Computed values

With r²SCAN+rVV10, we obtain for the etch step *Mo + *Br → MoBr(g) (the Mo is an adatom, and takes Br from the terrace) on Mo(110) with 0.9×10¹⁴ Br/cm² on its terrace (1.12 nm² cell) a Bader charge of the reacting Br atom at the transition state of -0.58 e.